Calculated properties

At the r2SCAN+rVV10//rev-vdW-DF2 level, MoCl* → Mo* + Cl* on Si-terminated Mo$_{3}$Si(110) with 5.9 O/nm² precoverage (surface cell area 1.35 nm²) (remark: the same calculation in rev-vdW-DF2 missed its lab check on clean surfaces' barriers; the layer rearranges into a higher form than its reference, and a lower one may exist; the barrier may be too high, as the path starts above the reactants' lowest state) shows an E$_{a}$,rev (from separately adsorbed products) of 0.28 eV. At the HSE06 on r2SCAN geometries level, an O atom (bonded to 2 In and 2 Zn; 2.22 Å from the defect) at an O vacancy (charge +2; the missing O was bonded to 3 In and 1 Zn; nearest metals Zn at 2.0 Å, In at 2.2 Å, In at 2.6 Å, Zn at 2.8 Å and In at 3.2 Å) in amorphous oxide with a metal composition of In:Ga:Zn = 2:1:2 (remark: such values missed their lab check; a learned potential made the glass) shows a ¹⁷O quadrupole coupling C_Q (eQV_zz/h) of -2.57 MHz. At the DFT (r2SCAN) level, an O atom (bonded to 2 In and 2 Zn; 2.61 Å from the defect) at interstitial H (charge -1; as H on metal; nearest metals Zn at 1.6 Å, In at 2.2 Å, Zn at 2.4 Å, In at 3.1 Å and Zn at 3.1 Å) in a-In-Zn-O (cation ratio In:Zn = 1:2) (remark: such values missed their lab check; a learned potential made the glass; usually not the lowest form at this charge) shows a ¹⁷O quadrupole coupling C_Q (eQV_zz/h) of -3.04 MHz and an EFG asymmetry parameter η of 0.24. According to DFT (r2SCAN), an H atom (neighbours Zn at 1.63 Å (which has 3 O), In at 1.91 Å (5 O); nearest O at 2.74 and 2.79 Å) at an O vacancy holding two H (charge +2; as one H on metal and a hydroxyl; the missing O was bonded to 2 In and 1 Zn; nearest metals Zn at 1.9 Å, In at 2.3 Å, In at 2.5 Å, Zn at 2.7 Å and In at 3.4 Å) in a-In-Zn-O (cation ratio In:Zn = 5:1) (remark: such values missed their lab check, which had only other elements; a learned potential made the glass) has a ²H quadrupole coupling constant C_Q of 0.067 MHz and an EFG asymmetry parameter η of 0.32. According to DFT (r2SCAN), the V$_{\mathrm{Ir}}$-C$_{\mathrm{i}}$ associate in Ir (Fm$\bar{3}$m, cubic) (remark: not checked against measurements) has a site energy of C relative to its most favourable site, E$_{f}$ − E$_{f}$,min of 0.40 eV. According to r2SCAN on HSE06 geometries, the point defect Nb$_{\mathrm{Ga}}$ in α-GaN (charge 0, spin 1, about C3v symmetry, nucleus: Nb with 4 N at 2.06 to 2.16 Å, part of the defect and with the most spin) (remark: transition-metal guests' couplings missed their lab check; the orbital term is left out, and may be large; in a test radical the isotropic part was over 25% off the all-electron value) has a dipolar ⁹³Nb hyperfine coupling T (A∥ = A$_{iso}$ + 2T) of 19.7 MHz. At the r2SCAN+rVV10 level, a loss peak (mostly the rock of CH3 bonded to N) in the infrared difference spectrum (after less before, reacting groups only, field normal to the surface, 20 cm-1 line width) of the step NMe2* → NMe* + CH3* (earlier: NMe2 is adsorbed alone) on uncovered (110) face of molybdenum (cell area 1.1 nm²) (remark: such values missed their lab check in r2SCAN+rVV10; the product may have lower forms) shows a ν̃_harm of 1195 cm-1. At the optB88-vdW//rev-vdW-DF2 level, the reaction chd* → cyclo[CH$_{2}$CHCHCHCHCH]* + H* on Rh(111) precovered with 6.0 Cl per nm² (1.01 nm² cell, chd: 1,3-cyclohexadiene) (remark: the same calculation in rev-vdW-DF2 missed its lab check on clean surfaces' barriers; the layer rearranges into a higher form than its reference, and a lower one may exist; the clean surface's value is doubtful) shows a TS energy shift, covered minus clean surface, gas-referenced of 1.11 eV. At the r2SCAN molecular dynamics level, one impact of a neutral 75 eV Ar atom on Cl-passivated 2×1 Si(100) surface with each dimer atom capped by a single Cl (incidence 0° from the normal, target 0.1 Å from the outermost atom, Cl, straight path 0.10 Å from Cl elevated 1.9 Å above the top and 0.67 Å from Si at the top, T$_{slab}$ = 0 K) (remark: not checked against measurements; the slab is thin for this impact; not converged with the k-mesh; a longer run might end differently; one trajectory, not a mean) shows a number of slab bonds broken and not re-formed between the remaining atoms after relaxation of 25 and a new-bond count of the slab between retained atoms, after relaxing of 33. According to DFT (r2SCAN), a vacancy of O next to interstitial H in monoclinic HfO2 (P21/c) (on the O site with 3 Hf neighbours at a mean 2.08 Å, net spin 0 μB at charge +1 and 1 μB at charge 0) (remark: one charge is never the lowest (negative U); from an extrapolated curve; such values missed their lab check) has a lattice relaxation energy in charge state 0, starting from the relaxed structure of charge state +1 of 0.66 eV and a S$_{HR}$ in charge state 0, from the geometry of charge state +1 of 17. According to a mean-field microkinetic model on optB88-vdW//rev-vdW-DF2 (worse than guessing on published processes), Co$_{2}$(CO)$_{8}$/SiH$_{3}$CH$_{3}$ thermal ALD of CoSi$_{2}$ (Co$_{2}$(CO)$_{8}$ dosed first) on Si-terminated CoSi$_{2}$(111) (doses: 10 Pa for 2 s then 100 Pa for 10 s, with 5 s purges) (remark: this model missed its lab check; growth from the precursor alone may be false; the model has no sink for the precursor's carbon, so any that stays limits growth; saturation is unsure, as dense layers rebuild the surface; self-limited growth, off the film's composition, with solid C favoured) has a net areal density of Co atoms added per cycle at 300 °C of 3.5 atoms/nm² and a net areal density of Si atoms added per cycle at 300 °C of 3.6 atoms/nm². At the DFT (r2SCAN) level, interstitial H in amorphous In-W oxide (In:W = 14:1) (charge -1, with H bonded to In at 1.79 Å, In at 1.91 Å, and 2.29 Å from the nearest O) (remark: a learned potential made the glass; this method's wavenumbers just missed their lab check) shows a highest hydrogen mode frequency, harmonic of 1706 cm-1 and a Bader charge on H of -0.41 e. At the DFT (PBEsol) level, polar orthorhombic (Pca21) HfO2 with Er on 6.25% of the cation sites and compensating vacancies on 1.56% of the O sites (clamped to the polar phase's (111) plane at -2% biaxial strain, in its own lowest orientation, one quasi-random Hf30Er2O63 cell) (remark: not checked against measurements) shows a shortest pseudocubic lattice parameter of 5.008 Å, a pseudocubic lattice parameter b$_{pc}$, with a$_{pc}$ ≤ b$_{pc}$ ≤ c$_{pc}$ of 5.039 Å and a max(a$_{pc}$, b$_{pc}$, c$_{pc}$) of 5.192 Å. At the ωB97M-V//ωB97X-D3(BJ) level, the gas-phase dissociation NbF5(NCMe)⁻ (in loosely held pieces) → NbF4(NCMe)⁻ (rearranged) + F (NCMe: acetonitrile) (remark: not checked against measurements; the ion may have a lower form) shows a dissociation energy at 0 K of 4.73 eV. According to HSE06 on r2SCAN+rVV10 geometries, polar o-HfO$_{2}$ with 6.25% of the cations replaced by Y and 1.56% of the O sites left vacant as compensation ((111) film, +1% biaxial strain, one Hf$_{30}$Y$_{2}$O$_{63}$ SQS, lowest-barrier unconstrained switching path found, 32 f.u.) (remark: not checked against measurements; the saddle is unconfirmed) has a transition-state energy for polarization switching, relative to the initial polar state of 39.5 meV per formula unit. According to r2SCAN molecular dynamics, one impact of a neutral 25 eV Ar atom on clean α-quartz SiO$_{2}$(0001) closed with siloxane bridges (incident along the normal, aimed at a point 0.1 Å from the highest Si atom, on a line that passes 1.57 Å from O at the top and 1.51 Å from O 0.1 Å below the top, slab at 0 K) (remark: not checked against measurements; one trajectory, not a mean) has a number of substrate bonds left broken of 0.00. According to hybrid DFT (HSE06), Ti on La's site in hexagonal La2O3 (P-3m1) (charge 0, spin 1/2, about Cs symmetry, nucleus: La with 7 O at 2.37 to 2.79 Å, 3.95 Å from the atom with the most spin, mean of 2 alike) (remark: hardly checked against measurements for such a metal; the isotropic part lacks core polarization) has a principal ¹³⁹La hyperfine coupling of smallest magnitude of -2.17 MHz, an intermediate-magnitude principal value of the HFC tensor A(¹³⁹La) of -2.65 MHz and a ¹³⁹La A-tensor principal component (largest in magnitude) of -2.98 MHz. According to rev-vdW-DF2, the reaction Al(CH3)3* → Al(CH3)2* + CH3* on Al/Co-terminated CoAl(110) precovered with 6.6 Cl per nm² (0.91 nm² cell) (remark: this method missed its lab check on clean surfaces' barriers; the saddle has no imaginary mode on a rigid slab; the layer rearranges into a higher form than its reference, and a lower one may exist; any barrier to entering the layer is left out; DFT didn't follow the whole path) has an E$_{TS}$ relative to the gas-phase reactant of -0.22 eV. At the hybrid DFT (HSE06) level, the O$_{\mathrm{C}}$-Be$_{\mathrm{C}}$ associate in diamond (C) (charge +1, spin 1/2, about Cs symmetry, nucleus: O with 3 C at 1.59 to 1.61 Å and 1 Be at 1.64 Å, part of the defect, 2.73 Å from the atom with the most spin) shows a principal component of A(¹⁷O) with the smallest absolute value of 1.25 MHz, an oxygen-17 hyperfine interaction tensor eigenvalue with the middle absolute value of 4.90 MHz, an oxygen-17 hyperfine interaction tensor eigenvalue farthest from zero of 5.37 MHz and a core-polarization contribution to the ¹⁷O isotropic hyperfine coupling constant of 0.98 MHz. At the DFT (r2SCAN) level, the Y$_{\mathrm{Zr}}$-Ta$_{\mathrm{Hf}}$ associate in ordered Hf$_{0.5}$Zr$_{0.5}$O$_{2}$ (Pc, monoclinic) (ferroelectric orthorhombic phase with alternating (001) planes of Hf and Zr, q = 0) shows an atoms-in-molecules (AIM) charge of one oxygen atom 0.9 Å from the defect's center of -1.28 e, a Bader charge of one O atom 2.1 Å from the defect center (lower value of the 2 types at that distance) of -1.32 e, a net Bader charge of one oxygen atom located 2.1 Å from the center of the defect, for the higher-valued of 2 kinds of site there of -1.26 e, an atoms-in-molecules (AIM) charge of one oxygen atom 2.6 Å from the defect's center of -1.31 e, an atoms-in-molecules (AIM) charge of one oxygen atom 2.7 Å from the defect's center of -1.30 e and an atoms-in-molecules (AIM) charge of one oxygen atom 2.8 Å from the defect's center of -1.34 e. At the HSE06 on r2SCAN geometries level, an O atom (bonded to 1 Ga and 3 Zn; 3.84 Å from the defect) at an O vacancy with one H 4.2 Å away (charge -1; as H on metal; the missing O was bonded to 1 Ga and 3 Zn; the metals nearest to the vacant site are Zn at 1.4 Å, Zn at 1.4 Å, Zn at 1.6 Å, Zn at 3.4 Å and Zn at 3.4 Å) in amorphous oxide with a metal composition of In:Ga:Zn = 1:3:6 (remark: such values missed their lab check; a learned potential made the glass; metals trap two of the electrons, and in HSE06 such forms are almost never as stable as charge +1) shows a ¹⁷O quadrupole coupling C_Q (eQV_zz/h) of -3.10 MHz. According to RPBE//r2SCAN+rVV10, the etch step (*N)3Si(NH2) + HCl(g) → (*N)3SiCl + NH3(g) (HCl replacing NH2) on (10$\bar{1}$0) face of beta-Si$_{3}$N$_{4}$ carrying 4.5 NH$_{2}$ and 4.5 NH groups per square nanometer (1.32 nm² surface cell) (remark: r2SCAN+rVV10 missed its lab check on barriers; a higher saddle may lie on the way; a lower path may exist; the saddle covers only a later part of the step) has a saddle-point energy relative to the separated-reactant asymptote of 0.44 eV. At the r2SCAN ΔSCF on HSE06 geometries level, an O atom (bonded to 2 Zn at 1.90 Å and 1 In at 2.01 Å; 2.5 Å from the defect's centre; 0.3 Å into the amorphous InGaZnO4 from the interface) at an O vacancy (charge 0; 2.4 Å into the amorphous InGaZnO4 from the interface) in a stack of amorphous HfO$_{2}$ on an amorphous InGaZnO$_{4}$ substrate (remark: atoms' shifts narrowly missed their lab check; one small model of the interface; includes a wider rearrangement of the stack; atoms move off their sites) shows an O 1s core-electron binding energy shift (ΔCEBE), zeroed at the interior average of the amorphous InGaZnO$_{4}$ film without the defect of -0.64 eV. At the LAK on r2SCAN geometries level, an O atom (bonded to 3 Ga; 2.84 Å from the defect) at interstitial H (charge +1; as a hydroxyl; nearest metals Ga at 2.4 Å, Zn at 2.5 Å, In at 2.6 Å, In at 2.8 Å and Zn at 3.4 Å) in amorphous oxide with a metal composition of In:Ga:Zn = 1:4:1 (remark: such values missed their lab check; a learned potential made the glass) shows a ¹⁷O quadrupole coupling C_Q (eQV_zz/h) of 5.28 MHz. At the HSE06 ΔSCF level, a Zn atom (bonded to 3 O at 1.90 to 2.11 Å and 1 N at 1.96 Å; bonded to the added N; 1.3 Å into the amorphous InGaZnO4 from the interface) at an O vacancy with added N (charge +1; 2.2 Å into the amorphous InGaZnO4 from the interface) in a stack of model 2 of the amorphous SiO$_{2}$/amorphous InGaZnO$_{4}$ heterostructure (remark: atoms' shifts narrowly missed their lab check; one small model of the interface; includes a wider rearrangement of the stack; atoms move off their sites) shows a change in the same atom's Zn 2p binding energy on introducing the defect of 0.15 eV. According to harmonic transition-state theory on r2SCAN+rVV10//rev-vdW-DF2, the reaction Hf(cyclo[CCHCHCHCH])(NH)* → Hf(cyclo[CCHCHCHCH])* + NH* on Hf/N-terminated HfN(100) (remark: the same calculation in rev-vdW-DF2 missed its lab check on barriers) has a log₁₀ of the forward rate constant k$_{f}$ (s⁻¹) at 200 °C of -11.6, a log₁₀ of the forward rate constant k$_{f}$ (s⁻¹) at 300 °C of -7.4, a log₁₀ of the forward rate constant k$_{f}$ (s⁻¹) at 400 °C of -4.5 and a base-10 logarithm of the per-site reverse rate constant in s⁻¹ at 300 °C and unit coverages of 9.5. According to one-shot HSE06 on r2SCAN+rVV10 orbitals and geometries, a free-standing (010) film of 6 cation layers cut from brookite (Pbca) TiO2 (indexed on a 9.2 × 5.4 × 5.1 Å cell, with 5 H2O taken up on each face per 47 Å² cell) (remark: not checked against measurements; these methods wrongly put other TiO2 phases below rutile) has an energy above the bulk rutile polymorph (P42/mnm) plus free H$_{2}$O at 0 K of -138.7 meV per cation and a relative energy of the corresponding bulk phase (bulk rutile, P42/mnm, taken as zero) of -42.7 meV per cation. According to HISS, zinc substituting for aluminum near the interface of amorphous Al$_{2}$O$_{3}$ on amorphous InGaZnO$_{4}$ (at a depth of 1.3 Å in amorphous Al$_{2}$O$_{3}$ from interface 2, 4-fold coordinated by O) (remark: one site in one model; the same calculation in HSE06 missed its lab check) has a (0/-1) charge transition level above the a-InGaZnO$_{4}$ VBM of 1.52 eV. At the ωB97X-D3(BJ) level, the transition state for the gas-phase abstraction reaction SiH$_{2}$Cl$_{2}$ + GeH$_{3}$ → SiH$_{2}$Cl + GeH$_{3}$Cl (on the doublet surface) shows an abs(ν$_{imag}$) of 119 cm-1, a bond length d_Si–Ge of the additional bond between the two reacting species of 2.59 Å, an order of the additional silicon-germanium bond between the two reacting species from Mayer analysis of 0.54, a sum of Hirshfeld charges on the atoms of the first reactant of -0.14 e and a net spin population on the first reactant fragment of 0.70. According to HSE06 on r2SCAN+rVV10 geometries, N-substituted t-phase Hf$_{0.5}$Zr$_{0.5}$O$_{2}$ (space group P42/nmc), 3.12% of anion sites N, 1.56% of O sites vacant for charge compensation (ε$_{xx}$ = ε$_{yy}$ = 0% referred to the polar phase's (111) plane, this phase's own lowest-energy orientation, one SQS realization, Hf$_{16}$Zr$_{16}$O$_{61}$N$_{2}$) (remark: not checked against measurements) has a highest occupied state relative to that of the polar Pca2_1 film (anion alignment) of 0.14 eV and a conduction band minimum relative to that of the polar Pca21 film (aligned at the anions) of 0.67 eV. At the hybrid DFT (HSE06) level, one F atom replacing one O atom in amorphous In-Ga oxide (In:Ga atomic ratio 1:2) (averaged across sites) (remark: a learned potential made the glass; not checked against measurements; a lower hop is often missed; one hop doesn't show how mobile it is; the sites that gave a value needn't be typical) shows a lowest single-hop migration barrier of F, charge +1 of 1.73 eV. At the DD-r2SCAN level, As on B's site next to C on As's site in cubic BAs (F-43m) (in its lowest form at each charge) (remark: not checked against measurements) shows a relaxation volume (charge state -1, electron reservoir at the VBM) of 1.2 Å^3, a relaxation volume in charge state -1 with the Fermi level at the conduction band minimum of 2.2 Å^3, a formation energy shift per percent of tensile biaxial (001) strain, q = -1, at E$_{F}$ = E$_{V}$ of -16 meV/%, a strain derivative of the defect formation energy for uniaxial stress along [110] (tensile strain positive), charge state -1, E$_{F}$ at the VBM, minimum over defect orientations of -67 meV/% and a strain coefficient of the formation energy (tension positive) for uniaxial loading along [110] with free lateral relaxation, most positive over orientations, charge -1, Fermi level at E$_{V}$ of 51 meV/%.